First-principles data

compound & space group & theory & bulk modulus [GPa] \\
\hline
Ti4Nb3 & R-3m, No. 166 & DFT (PBEsol) & 136 \\